pristine CoSi2(111) terminated by a complete Si–Co–Si triple layer, Cl atom (in Cl3Ta; bonded to Ta, and to Co and Si of the surface) of reacted TaCl5 (split into Cl3Ta (on Co and Si), Cl (on Si) and Cl (on Co and Si)), coverage 0.91 per nm² | r²SCAN+rVV10 (remark: other products may be lower) | bond length d(Cl-Ta): 2.50 Å | bond length between adsorbate Cl and surface Co: 2.32 Å | bond length between adsorbate Cl and surface Si: 2.35 Å | z − z(top heavy atom of the adsorbate-free surface): 1.7 Å